First-principles data

Q: What does PET-MAD-S 1.6 (machine-learned potential) give for Cl6IrLiTl2 in I4/m, no. 87?
A: The G_VRH is 9.70 GPa, the Young's modulus (Voigt–Reuss–Hill average) is 26.14 GPa, the second-order elastic constant C11 is 48.39 GPa, the second-order elastic constant C12 is 14.54 GPa, the second-order elastic constant C13 is 24.52 GPa and the second-order elastic constant C33 is 32.82 GPa.

Task: estimate the GGA-PBEsol result for HgSe2Zn in P6_3mc, no. 186.
Answer: G_VRH 19.06 GPa, Young's modulus (Voigt–Reuss–Hill average) 51.36 GPa, second-order elastic constant C11 78.36 GPa, second-order elastic constant C12 43.81 GPa, second-order elastic constant C13 39.21 GPa and second-order elastic constant C33 104.7 GPa

Task: estimate the PET-OMat-S (machine-learned potential) result for As2Ga2InN in Cm, no. 8.
Answer: G_VRH 37.85 GPa, Young's modulus (Voigt–Reuss–Hill average) 96.44 GPa, ν_H 0.274, estimated Vickers hardness (empirical correlation) 5.715 GPa, polycrystalline P-wave velocity 4.656 km/s and S-wave velocity of the polycrystalline material 2.597 km/s

Q: What does SevenNet-l3i5 (machine-learned potential) give for AsLa2N2Ni4P in Amm2, no. 38?
A: The G_VRH is 52.97 GPa, the Young's modulus (Voigt–Reuss–Hill average) is 141.9 GPa, the highest Γ-point phonon frequency of the simulation cell is 453.2 1/cm, the ΔE_mix vs. Cmcm LaNi2AsN and Cmcm LaNi2PN is -7.404 meV per atom, the ν_H is 0.340 and the polycrystalline P-wave velocity is 5.381 km/s.

Task: estimate the SevenNet-l3i5 (machine-learned potential) result for Cl6HgSn in R-3, no. 148.
Answer: G_VRH 6.16 GPa, Young's modulus (Voigt–Reuss–Hill average) 16.90 GPa, second-order elastic constant C11 30.48 GPa, second-order elastic constant C12 15.63 GPa, second-order elastic constant C13 16.14 GPa and second-order elastic constant C33 43.81 GPa

Q: What does MACE-MPA-0 (machine-learned potential) give for H4La2Te in R-3m, no. 166?
A: The G_VRH is 39.15 GPa, the Young's modulus (Voigt–Reuss–Hill average) is 96.38 GPa, the second-order elastic constant C11 is 134.5 GPa, the second-order elastic constant C12 is 35.75 GPa, the second-order elastic constant C13 is 18.75 GPa and the second-order elastic constant C33 is 123.9 GPa.

Task: estimate the GGA-PBEsol result for Al2CaO6Sn in R3, no. 146.
Answer: G_VRH 95.89 GPa, Young's modulus (Voigt–Reuss–Hill average) 241.6 GPa, second-order elastic constant C11 350.3 GPa, second-order elastic constant C12 143.2 GPa and second-order elastic constant C13 77.41 GPa

Task: estimate the PET-OMat-S (machine-learned potential) result for GaLa4Mg2N2Tl in I4/mmm, no. 139.
Answer: G_VRH 39.36 GPa, Young's modulus (Voigt–Reuss–Hill average) 97.90 GPa, highest Γ-point phonon frequency of the simulation cell 373.3 1/cm, ν_H 0.243, polycrystalline P-wave velocity 4.261 km/s and S-wave velocity of the polycrystalline material 2.481 km/s

Task: estimate the PET-OMAD-S (machine-learned potential) result for AsPd4Sb3Sr4 in Imm2, no. 44.
Answer: G_VRH 20.48 GPa, Young's modulus (Voigt–Reuss–Hill average) 55.06 GPa, highest Γ-point phonon frequency of the simulation cell 220.3 1/cm, ΔE_mix vs. P63/mmc SrPdSb and P63/mmc SrPdAs 7.379 meV per atom, ν_H 0.344 and polycrystalline P-wave velocity 3.629 km/s

Task: estimate the MACE-MPA-0 (machine-learned potential) result for InSi2 in R-3m, no. 166.
Answer: G_VRH 11.03 GPa, Young's modulus (Voigt–Reuss–Hill average) 30.21 GPa, second-order elastic constant C11 86.89 GPa, second-order elastic constant C12 30.62 GPa, second-order elastic constant C13 17.71 GPa and second-order elastic constant C33 53.42 GPa

Q: What does PET-OMat-S (machine-learned potential) give for Fe5Ga in C2/m?
A: The G_VRH is 76.67 GPa, the Young's modulus (Voigt–Reuss–Hill average) is 194.0 GPa, the ν_H is 0.265, the polycrystalline P-wave velocity is 5.419 km/s, the S-wave velocity of the polycrystalline material is 3.063 km/s and the Debye temperature from elastic constants is 445.3 K.

Q: What does GGA-PBEsol give for CaCl6CsLa in P312, no. 149?
A: The G_VRH is 4.35 GPa, the Young's modulus (Voigt–Reuss–Hill average) is 11.61 GPa, the second-order elastic constant C11 is 24.54 GPa, the second-order elastic constant C12 is 15.29 GPa and the second-order elastic constant C13 is 8.02 GPa.

Q: What does PET-OMat-S (machine-learned potential) give for AgBO4Zn2 in I-42m, no. 121?
A: The G_VRH is 45.25 GPa, the Young's modulus (Voigt–Reuss–Hill average) is 122.8 GPa, the second-order elastic constant C11 is 212.1 GPa, the second-order elastic constant C12 is 134.5 GPa, the second-order elastic constant C13 is 120.7 GPa and the second-order elastic constant C33 is 149.4 GPa.

Task: estimate the PET-MAD-S 1.6 (machine-learned potential) result for Y4Au3Cd in P4/mmm.
Answer: G_VRH 28.50 GPa, Young's modulus (Voigt–Reuss–Hill average) 76.14 GPa, second-order elastic constant C11 114.3 GPa, second-order elastic constant C12 58.46 GPa, second-order elastic constant C13 60.60 GPa and second-order elastic constant C33 106.9 GPa

Task: estimate the GGA-PBEsol result for In2N4ScY in P2/m, no. 10.
Answer: G_VRH 97.11 GPa, Young's modulus (Voigt–Reuss–Hill average) 247.6 GPa, ν_H 0.275, polycrystalline P-wave velocity 6.731 km/s and S-wave velocity of the polycrystalline material 3.750 km/s

Q: What does MACE-MPA-0 (machine-learned potential) give for Cd3Mg2S4Se in R3m, no. 160?
A: The G_VRH is 14.88 GPa, the Young's modulus (Voigt–Reuss–Hill average) is 40.59 GPa, the second-order elastic constant C11 is 75.78 GPa, the second-order elastic constant C12 is 39.38 GPa, the second-order elastic constant C13 is 33.80 GPa and the second-order elastic constant C33 is 82.95 GPa.

Q: What does GGA-PBEsol give for Ge4S2SeTe in Cm, no. 8?
A: The G_VRH is 24.78 GPa, the Young's modulus (Voigt–Reuss–Hill average) is 62.85 GPa, the ν_H is 0.268, the polycrystalline P-wave velocity is 3.836 km/s and the S-wave velocity of the polycrystalline material is 2.159 km/s.

Task: estimate the vdW-DF3-opt2 result for Al3GaN3P in Amm2, no. 38.
Answer: G_VRH 83.51 GPa, Young's modulus (Voigt–Reuss–Hill average) 210.1 GPa, ν_H 0.258, estimated Vickers hardness (empirical correlation) 12.61 GPa, polycrystalline P-wave velocity 8.452 km/s and S-wave velocity of the polycrystalline material 4.826 km/s

Task: estimate the MACE-MPA-0 (machine-learned potential) result for Cd3MgS2Te2 in P3m1, no. 156.
Answer: G_VRH 13.90 GPa, Young's modulus (Voigt–Reuss–Hill average) 37.38 GPa, second-order elastic constant C11 58.86 GPa, second-order elastic constant C12 32.32 GPa, second-order elastic constant C13 28.07 GPa and second-order elastic constant C33 66.92 GPa

Task: estimate the SevenNet-0 (machine-learned potential) result for Ir7Mo in Fm-3m, no. 225.
Answer: G_VRH 80.54 GPa, Young's modulus (Voigt–Reuss–Hill average) 223.0 GPa, second-order elastic constant C11 385.4 GPa, second-order elastic constant C12 290.2 GPa, second-order elastic constant C44 114.6 GPa and ν_H 0.385

Task: estimate the PET-OMAD-S (machine-learned potential) result for As4CdMgSi2 in I-4, no. 82.
Answer: G_VRH 26.47 GPa, Young's modulus (Voigt–Reuss–Hill average) 69.61 GPa, highest Γ-point phonon frequency of the simulation cell 382.3 1/cm, ΔE_mix vs. I-42d MgSiAs2 and I-42d CdSiAs2 -1.191 meV per atom, ν_H 0.315 and polycrystalline P-wave velocity 4.749 km/s

Q: What does PET-OMAD-S (machine-learned potential) give for AuLaPb in P6_3mc, no. 186?
A: The G_VRH is 25.63 GPa, the Young's modulus (Voigt–Reuss–Hill average) is 67.51 GPa, the second-order elastic constant C11 is 107.2 GPa, the second-order elastic constant C12 is 72.41 GPa, the second-order elastic constant C13 is 39.25 GPa and the second-order elastic constant C33 is 68.59 GPa.

Q: What does PET-OMat-S (machine-learned potential) give for BaInNi in P-6m2, no. 187?
A: The G_VRH is 6.00 GPa, the Young's modulus (Voigt–Reuss–Hill average) is 17.08 GPa, the second-order elastic constant C11 is 54.73 GPa, the second-order elastic constant C12 is 52.47 GPa, the second-order elastic constant C13 is 20.85 GPa and the second-order elastic constant C33 is 46.74 GPa.

Task: estimate the PET-OMat-S (machine-learned potential) result for Ag2MgS4Sn in P-42m, no. 111.
Answer: G_VRH 16.23 GPa, Young's modulus (Voigt–Reuss–Hill average) 44.05 GPa, second-order elastic constant C11 63.08 GPa, second-order elastic constant C12 46.04 GPa, second-order elastic constant C13 44.31 GPa and second-order elastic constant C33 66.55 GPa

Q: What does PET-OMat-S (machine-learned potential) give for LaPrPt4Sc2Zn2 in C222, no. 21?
A: The G_VRH is 20.94 GPa, the Young's modulus (Voigt–Reuss–Hill average) is 58.70 GPa, the highest Γ-point phonon frequency of the simulation cell is 246.6 1/cm, the ΔE_mix vs. I-4m2 LaScPt2Zn and I-4m2 PrScPt2Zn is -0.192 meV per atom, the ν_H is 0.402 and the polycrystalline P-wave velocity is 3.550 km/s.

Q: What does MACE-MPA-0 (machine-learned potential) give for InS2Y in R-3m, no. 166?
A: The G_VRH is 21.78 GPa, the Young's modulus (Voigt–Reuss–Hill average) is 54.12 GPa, the second-order elastic constant C11 is 75.97 GPa, the second-order elastic constant C12 is 15.20 GPa, the second-order elastic constant C13 is 16.01 GPa and the second-order elastic constant C33 is 69.40 GPa.

Q: What does r²SCAN give for Ge3Pt4SiTi4 in P-43m, no. 215?
A: The G_VRH is 69.64 GPa, the Young's modulus (Voigt–Reuss–Hill average) is 183.9 GPa, the highest Γ-point phonon frequency of the simulation cell is 342.8 1/cm, the ΔE_mix vs. F-43m TiPtGe and F-43m TiPtSi is -1.151 meV per atom, the ν_H is 0.320 and the polycrystalline P-wave velocity is 5.213 km/s.

Task: estimate the PET-MAD-S 1.6 (machine-learned potential) result for CaRhZn2 in R3m, no. 160.
Answer: G_VRH 28.44 GPa, Young's modulus (Voigt–Reuss–Hill average) 74.26 GPa, second-order elastic constant C11 146.2 GPa, second-order elastic constant C12 72.74 GPa, second-order elastic constant C13 17.54 GPa and second-order elastic constant C33 96.60 GPa

Task: estimate the GGA-PBEsol result for N2SSbZr4 in P-6m2, no. 187.
Answer: G_VRH 85.44 GPa, Young's modulus (Voigt–Reuss–Hill average) 219.9 GPa, second-order elastic constant C11 250.0 GPa, second-order elastic constant C12 116.7 GPa, second-order elastic constant C13 135.4 GPa and second-order elastic constant C33 279.0 GPa

Task: estimate the PET-OMAD-S (machine-learned potential) result for NbP2Si2Ta in P4mm, no. 99.
Answer: G_VRH 111.0 GPa, Young's modulus (Voigt–Reuss–Hill average) 273.5 GPa, second-order elastic constant C11 283.9 GPa, second-order elastic constant C12 112.9 GPa, second-order elastic constant C13 93.85 GPa and second-order elastic constant C33 368.6 GPa

Task: estimate the PET-OMAD-S (machine-learned potential) result for Sc2Te3 in C2/c, no. 15.
Answer: G_VRH 29.01 GPa, Young's modulus (Voigt–Reuss–Hill average) 70.19 GPa, ν_H 0.210, polycrystalline P-wave velocity 3.792 km/s, S-wave velocity of the polycrystalline material 2.298 km/s and Debye temperature from elastic constants 247.3 K

Task: estimate the PET-OMat-S (machine-learned potential) result for HgTl2PbBr4 in C2/m.
Answer: G_VRH 4.97 GPa, Young's modulus (Voigt–Reuss–Hill average) 12.79 GPa, ν_H 0.287, polycrystalline P-wave velocity 1.621 km/s, S-wave velocity of the polycrystalline material 0.885 km/s and Debye temperature from elastic constants 88.06 K